With r2SCAN, we obtain for ErO(OH) (P21/m) (remark: 4f moments left out) a magnetization M of 0.00 μB per atom.
With r2SCAN, we obtain for Sr2SnS4 (No. 55) a calculated band-gap energy of 1.21 eV.
Calculations on LuFe2Si2 (No. 57) with r2SCAN yield a magnetization M of 0.00 μB per atom.
With PBE, we obtain for Ta7C6 (No. 148) a magnetization M of 0.00 μB per atom.
With r2SCAN, we obtain for Pb2MgWO6 (No. 146) a formation energy per atom of -2.10 eV per atom.
Calculations on Sr2Mg2Bi2O (I4/mmm) (no spin) with r2SCAN+rVV10 yield an incompressibility of 49 GPa.
Calculations on EuTiO3Br (No. 12) with r2SCAN yield a formation energy per atom of -3.01 eV per atom.
With r2SCAN, we obtain for KLuMn2O6 (No. 65) a magnetization M of 0.00 μB per atom.